Crystal & System & Method & Remark & Result \\
\hline
the aqueous oxidation of the Ge-Si bond of GeH(SiH3)2-SiH3 (a cluster model of SiGe) by H2O2 & 3 further explicit waters, etchant at 1 mol/L, one-step oxidation & ωB97M-V/C-PCM//B3LYP-D4 & this method missed its lab check; ωB97M-V's barriers for Ge and SiGe are far above those from measured etch rates & Gibbs free energy of activation ΔG‡ at 25 °C for the greatest climb from the reactants or any previously reached minimum 140.0 kJ/mol; per-bond log10 TST rate (rate in s⁻¹) for 1 M etchant at T = 25 °C -11.7 \\
Si–Si bond scission in Si(SiH$_3$)F$_2$-SiH$_3$ (Si cluster model) by aqueous F⁻ in the presence of NH$_4$⁺ & 1 M pre-complexed etchant, +3 explicit H2O, associative route & PBE0-D3(BJ)/SMD//B3LYP-D4 & this method missed its lab check & Gibbs free energy of activation ΔG‡ at 25 °C for the greatest climb from the reactants or any previously reached minimum 69.6 kJ/mol; base-10 logarithm of the per-bond Eyring rate in s⁻¹ at 25 °C and a pre-associated etchant concentration of 1 mol L⁻¹ 0.6 \\
attack of HCl(aq) that breaks the Si–N bond of Si(NH$_2$)$_2$(OH)-NHSiH$_3$ (a cluster representing silicon nitride) & 1 M pre-complexed etchant, +3 explicit H2O, associative route & ωB97M-V/SMD//B3LYP-D4 & this method missed its lab check; probably overstates the barrier, as another protonated group would leave first; ωB97M-V's Si-N barriers are far below those from measured etch rates & Gibbs free energy of activation ΔG‡ at 25 °C for the greatest climb from the reactants or any previously reached minimum 103.0 kJ/mol; base-10 logarithm of the per-bond Eyring rate in s⁻¹ at 25 °C and a pre-associated etchant concentration of 1 mol L⁻¹ -5.3 \\
HF-induced splitting of Si(OH)$_3$-OSiH$_3$ (SiO$_2$ model cluster) at its Si–O bond under aqueous conditions & associative pathway, 3 additional explicit waters, etchant concentration 1 mol/L & ωB97M-V/C-PCM//B3LYP-D4 & this method missed its lab check & Gibbs free energy of activation ΔG‡ at 25 °C for the greatest climb from the reactants or any previously reached minimum 67.5 kJ/mol; per-bond log10 TST rate (rate in s⁻¹) for 1 M etchant at T = 25 °C 1.0 \\
aqueous cleavage of the Si-O bond of Si(CH3)2-O in the ring Si(CH3)2O(SiH2O)2 (a cluster model of a low-k organosilicate) by OH⁻ & associative pathway, 3 additional explicit waters, etchant concentration 1 mol/L & r²SCAN-D4/SMD//B3LYP-D4 & this method missed its lab check & Gibbs free energy of activation ΔG‡ at 25 °C for the greatest climb from the reactants or any previously reached minimum 56.4 kJ/mol; per-bond log10 TST rate (rate in s⁻¹) for 1 M etchant at T = 25 °C 2.9 \\
Si-O bond breaking by HF + H$_3$O⁺ (aqueous, SiO_xN_y cluster model Si(NHSiH$_3$)$_2$(OH)-OSiH$_3$) & 1 M pre-complexed etchant, +3 explicit H2O, associative route & ωB97M-V/C-PCM//B3LYP-D4 & this method missed its lab check & Gibbs free energy of activation ΔG‡ at 25 °C for the greatest climb from the reactants or any previously reached minimum 41.4 kJ/mol; base-10 logarithm of the per-bond Eyring rate in s⁻¹ at 25 °C and a pre-associated etchant concentration of 1 mol L⁻¹ 5.5 \\
the aqueous cleavage of the Si-H bond of Si(AsH2)(SiH3)(OH)-H (a cluster model of silicon with arsenic) by OH⁻ & 3 further explicit waters, etchant at 1 mol/L, associative path & LC-ωPBE-D3(BJ)/SMD//B3LYP-D4 & this method missed its lab check & Gibbs free energy of activation ΔG‡ at 25 °C for the greatest climb from the reactants or any previously reached minimum 61.6 kJ/mol; per-bond log10 TST rate (rate in s⁻¹) for 1 M etchant at T = 25 °C 2.0 \\
the aqueous cleavage of the Si-F bond of Si(OSiH3)(OH)2-F (a cluster model of fluorinated SiO2) by water & 3 further explicit waters, in pure water, an alternative to the lowest path found, associative path & r²SCAN-D4/SMD//B3LYP-D4 & this method missed its lab check & Gibbs free energy of activation ΔG‡ at 25 °C for the greatest climb from the reactants or any previously reached minimum 63.1 kJ/mol \\
oxidation of GeHF$_2$–SiH$_3$ (SiGe model cluster) at the Ge–Si bond by CH3COOOH(aq) & alternative path (not the lowest found) via multi-step oxidation, 3 extra explicit waters, 1 M etchant & LC-ωPBE-D3(BJ)/SMD//B3LYP-D4 & this method missed its lab check; ωB97M-V's barriers for Ge and SiGe are far above those from measured etch rates & Gibbs free energy of activation ΔG‡ at 25 °C for the greatest climb from the reactants or any previously reached minimum 103.9 kJ/mol \\
aqueous cleavage of the Si-C bond of Si(OH)3-CH=CH2 (a cluster model of a low-k film, as made or after a plasma) by water & alternative direct route with no adduct rather than the lowest route found, in neat water with 3 additional explicit waters & r²SCAN-D4/SMD//B3LYP-D4 & this method missed its lab check & Gibbs free energy of activation ΔG‡ at 25 °C for the greatest climb from the reactants or any previously reached minimum 139.8 kJ/mol \\
the aqueous oxidation of the Si-Si bond of SiH2(OH)-SiH(SiH3)2 (a cluster model of silicon) by H2O2 & 3 further explicit waters, etchant at 1 mol/L, multistep oxidation & r²SCAN-D4/SMD//B3LYP-D4 & this method missed its lab check & Gibbs free energy of activation ΔG‡ at 25 °C for the greatest climb from the reactants or any previously reached minimum 56.7 kJ/mol; per-bond log10 TST rate (rate in s⁻¹) for 1 M etchant at T = 25 °C 2.9 \\
the aqueous cleavage of the Si-N bond of Si(NH2)2-NH in the ring Si(NH2)2NH(SiH2NH) (a cluster model of silicon nitride) by HF with H3O⁺ & 3 further explicit waters, etchant at 1 mol/L, its parts already together, associative path & LC-ωPBE-D3(BJ)/SMD//B3LYP-D4 & this method missed its lab check; ωB97M-V's Si-N barriers are far below those from measured etch rates & Gibbs free energy of activation ΔG‡ at 25 °C for the greatest climb from the reactants or any previously reached minimum 14.7 kJ/mol; base-10 logarithm of the per-bond Eyring rate in s⁻¹ at 25 °C and a pre-associated etchant concentration of 1 mol L⁻¹ 10.2 \\